Computed values

compound, space group, theory, remark, formation energy per atom [eV atom⁻¹]
Na6MgSn2 intermetallic, "C2/m, No. 12", r2SCAN+SOC, doubtful: it includes the strain energy of another functional's geometry, -0.21